Calculated properties

At the r²SCAN level, an O dangling bond (backed by one Si) with added F near the interface of SiO2 on Si(001) (model 2) (depth in a-SiO2 = 3.8 Å, relative to interface 2) (remark: one site in one model; its depth differs with its charge; the site was built around H, so may be tight; a lower structure may be missing; the passivant doesn't stay bonded at the defect; the defect moves or rebonds away from this site; not checked against measurements) shows a binding energy (positive if bound) relative to interstitial F 5.4 Å into the amorphous SiO2 (Fermi level at the VBM of Si) of -0.01 eV, a binding energy (positive if bound) relative to interstitial F 5.4 Å into the amorphous SiO2 (Fermi level at mid-gap of Si) of -0.39 eV and a binding energy (positive if bound) relative to interstitial F 5.4 Å into the amorphous SiO2 (Fermi level at the CBM of Si) of -0.77 eV.